DFT results

* Pt4B3 in C2/c: DFT (r2SCAN) reflectance (450 nm) 51 %, reflectance (550 nm) 54 %, reflectance (633 nm) 58 %, reflectance (650 nm) 58 %
* SmRu2CP in Cmcm: DFT (r2SCAN) interband ε2 (0.5 eV) 35, interband ε2 (0.75 eV) 31, interband ε2 (1 eV) 31, interband ε2 (1.25 eV) 28, interband ε2 (1.5 eV) 26, interband ε2 (2 eV) 18
* vacancy-ordered double perovskite caesium titanium bromide: r2SCAN+rVV10 field gradient Vzz (Cs) 0.00 ×10²¹ V/m², field gradient Vzz (Ti) 0.00 ×10²¹ V/m², field gradient Vzz (Br) 18.3 ×10²¹ V/m², field gradient's asymmetry (Br) 0.00, quadrupole coupling size (Br) 136 MHz, highest NQR line (Br) 68.2 MHz
* KLi2BO3 in No. 62: r2SCAN shifted to the HSE06 gap onset of direct absorption at 1 per μm 6.71 eV, calculated onset above band gap 0.74 eV, onset of direct absorption at 10 per μm 8.06 eV, direct absorption at 589 nm 0.00 per μm, efficiency of an ideal solar cell 0.5 μm thick by direct absorption 0.0 %
* MgHf2Nb3N6 in No. 12: DFT (r2SCAN) states at Fermi level with spin-orbit coupling 0.33 per eV per atom, cohesive energy with spin-orbit coupling 6.60 eV/atom
* BaNiIrGe2 in I-4m2: DFT (r2SCAN) reflectance (450 nm) 37 %, reflectance (550 nm) 45 %, reflectance (633 nm) 58 %, reflectance (650 nm) 59 %
* LiTl3Mn2Cl9 in No. 164: r2SCAN+U magnetisation 0.29 T, spin polarisation at Fermi level 100 %
* La4N2Te2Se in No. 12: r2SCAN+rVV10 gap slope with pressure -47.9 meV/GPa, calculated gap slope with log volume 2.51 eV, calculated least direct gap slope with log volume 2.51 eV, hydrostatic bulk modulus 52.5 GPa